First-principles data

Calculations on rhombohedral CdSnP<sub>2</sub> (No. 160) with GGA-PBEsol yield a cell length a of 4.167 Å and a unit cell dimension c of 20.21 Å. With GGA-PBEsol, we obtain for a 2D sheet of Bi<sub>2</sub>Te<sub>3</sub> a cell length a of 4.337 Å and an out-of-plane distance between the outermost atoms of 7.505 Å.